Simulation summary

formula; system; theory; remark; net Bader charge of the reacting O atom at the TS [e]; net Bader charge of the reacting H atom at the TS [e]; net Bader charge of the reacting Ru atom at the TS [e]; net Bader charge of the reacting C atom at the TS [e]
methylated amorphous SiO2 with 2.8 Si-CH3/nm² and 1.4 OH/nm² (model of SiOCH); "reaction O-H* + Ru(tmm)(CO)3 → O-Ru(CO)3(tmm·H)* (Ru(tmm)(CO)3 = tricarbonyl(trimethylenemethane)ruthenium) at a full inhibitor layer of tris(dimethylamino)(methyl)silane (bound by SiMe(NMe2)3 + H* → SiC5H15N2* + C2H7N; 0.7 per nm²), 1.45 nm² supercell"; r2SCAN+rVV10; "one patch of a glass that a learned potential made; the slab may have a lower form"; -1.43; 0.51; 1.03; -0.18